## 1T-ZrSe2 [P-3m1]
diffusion Monte Carlo on cohesion (with LDA's fixed nodes) results
cohesive energy E_coh from diffusion quantum Monte Carlo: 5.28 eV atom⁻¹
lab value: cohesive energy 5.09 eV per atom (heats of formation)

## Li5Mn2AgP4 [I-4]
r2SCAN results
mean atomic volume: 16.3 Å3/atom